Zr3Si3N8 (Pm, No. 6) was studied in MACE-MPA-0 (machine-learned potential), where its volume equals 14 A^3/atom.
SnSi7 (Amm2, No. 38) was studied in TASK, where its calculated minimum direct energy gap equals 0.811 eV.